Computed values

## Si4Ge3C (P-43m)
r2SCAN results
density of states within about 0.4 eV of the Fermi energy: 0.054 states/eV per atom
formation energy referenced to the F-43m phases of SiC and SiGe: 284.8 meV/atom

## hcp Al (P6_3/mmc)
PBE+D3 results
density of states within about 0.4 eV of the Fermi energy: 0.400 states/eV per atom

## AlB2-type NbB2
LDA (VWN) results
density of states within about 0.4 eV of the Fermi energy: 0.331 states/eV per atom

## cubic ZrC
PBE results
density of states within about 0.4 eV of the Fermi energy: 0.162 states/eV per atom

## Mg3PbS4 (Pm-3m)
LAK results
density of states within about 0.4 eV of the Fermi energy: 0.011 states/eV per atom
formation energy referenced to the Fm-3m phases of PbS and MgS: 209.6 meV/atom

## YMg2B6 (R-3m)
PBEsol results
density of states within about 0.4 eV of the Fermi energy: 0.226 states/eV per atom
polycrystalline shear modulus in the Voigt-Reuss-Hill approximation: 130.2 GPa
isotropic Young's modulus in the Voigt–Reuss–Hill (VRH) scheme: 306.4 GPa
largest normal-mode wavenumber at the simulation cell's Brillouin-zone center: 746.1 cm⁻¹
formation energy referenced to the P6/mmm phases of YB2 and MgB2: 24.04 meV/atom
ν (Hill average): 0.177

## Sc4Se3N (Pm-3m)
PBEsol results
density of states within about 0.4 eV of the Fermi energy: 0.440 states/eV per atom
largest normal-mode wavenumber at the simulation cell's Brillouin-zone center: 322.8 cm⁻¹

## HfNbC2 (P4/mmm), 1 + 1 superlattice
PBEsol results
density of states within about 0.4 eV of the Fermi energy: 0.292 states/eV per atom
polycrystalline shear modulus in the Voigt-Reuss-Hill approximation: 212.3 GPa
isotropic Young's modulus in the Voigt–Reuss–Hill (VRH) scheme: 510.1 GPa
Drude plasma energy ħω_p averaged over directions: 6.089 eV
ħω_p,ab: 5.887 eV
intraband plasma frequency ω_p (E ∥ c): 6.474 eV